With TPSS, we obtain for a neutral vacant O site (VO) in Ir1 K1 Li6 O6 [R-3m, no. 166] (vs. pure elements, 28 atoms/cell) (remark: doubtful: it includes the strain energy of another functional's geometry) a defect formation enthalpy ΔHf of 3.99 eV. Experimentally, Bi2 Ge1 Te4 (R-3m) has a band gap of 0.18 eV. With HISS, we obtain for Bi2 Ge1 Te4 [R-3m, no. 166] a theoretical largest eigenvalue gap in the neighborhood of the Fermi level of 1.147 eV and a theoretical HOMO-LUMO gap of 1.147 eV. Calculations on Mo1 Nb1 [Pm-3m, no. 221] with r2SCAN yield a lattice parameter along the a axis of 3.219 angstrom. With r2SCAN, we obtain for substitutional Si on the P site (SiP) (site 1 of 2) in As1 Mg2 P3 Sn2 [C2, no. 5] (1 of 12 replaced) a cell spin magnetic moment of 1 μB and a largest atomic spin magnetic moment of 0.348 μB. With HSE06, we obtain for Mg2Pb3S3Se2 [R-3m] a lattice parameter along the a axis of 4.049 angstrom, a unit-cell edge length c of 50.60 angstrom, a theoretical density of 6.410 g cm⁻³, a nearest-neighbor distance averaged over all atoms of 2.817 angstrom and a minimum interatomic distance of 2.709 angstrom. Calculations on a neutral vacant Si site (VSi) (site 2 of 2) in ordered Sn0.125Ge0.625Si0.25 [Pm, no. 6] (vs. pure elements, 32 atoms/cell) with r2SCAN yield a defect formation enthalpy ΔHf of 1.87 eV. Calculations on substitutional Ga on the Zn site (GaZn) in N1 Y3 Zn1 [Pnma, no. 62] (1 of 8 replaced) with PBEsol yield a lattice parameter along the a axis of 6.686 angstrom, a unit-cell parameter b of 9.353 angstrom, a unit-cell edge length c of 6.599 angstrom, an average bond length at the dopant site (5 nearest neighbors) of 3.019 angstrom and a relative change in volume per atom of 0.053 %. With HSE06+D3(BJ), we obtain for Cd1 Ga5 In2 S2 Se6 [R3m, no. 160] (two solute atoms near each other) (remark: doubtful: it includes the strain energy of another functional's geometry) a pair binding energy (negative = bound) of -1.097 eV. Calculations on a (1 1 0)-oriented surface of Ga3 Rh1 Sc4 [P4/mmm, no. 123] (4.7 Å thin film) with r2SCAN yield a work function Φ of 3.73 eV. Calculations on Hg1 K2 Te2 [Ibam, no. 72] with LDA yield a theoretical largest eigenvalue gap in the neighborhood of the Fermi level of 1.139 eV and a theoretical HOMO-LUMO gap of 1.139 eV. With PBEsol, we obtain for Ge2 Hf3 Ni1 [Pnma, no. 62] a lowest zone-centre optic mode frequency (negative when imaginary) of 39.26 cm^-1. In the lab, bulk ReO3 (Pm-3m) shows a band gap of 0 eV (metallic, no gap). Calculations on a (10-10)-oriented surface of rhenium(VI) oxide [P6/mmm, no. 191] (6.2 Å thin film) with HSE12s+SOC yield a theoretical band gap of 0.00 eV. Calculations on a neutral S antisite on the Re site in orthorhombic MoReS2Te2 [#44] (simulation box of 24 atoms) with LAK yield a density of states N(E) averaged over approximately EF ± 0.4 eV of 0.339 states/eV per atom. Experimentally, undoped BaMoO4 (scheelite, I41/a) has an optical gap of 4.3 eV (powder, solid-state synthesis at 900 C, crystallite size 154 nm, UV-Vis absorption). With LDA, we obtain for substitutional Ge on the Mo site (GeMo) in barium molybdate(VI) [C2/c, no. 15] (1 of 4 replaced) a theoretical largest eigenvalue gap in the neighborhood of the Fermi level of 3.459 eV and a theoretical HOMO-LUMO gap of 0.027 eV. With PET-OMat-S (machine-learned potential), we obtain for a neutral vacant As site (VAs) (next to 4 Ga) in As2 Ga3 In1 P2 [P3m1, no. 156] (vs. pure elements, 32 atoms/cell) a defect formation enthalpy ΔHf of 2.92 eV. Calculations on a (1 0 0)-oriented surface of Co1 P2 Sr1 V1 [I-4m2, no. 119] (3.8 Å thin film) with HSE06 (remark: doubtful) yield a VBM depth below vacuum of 4.45 eV.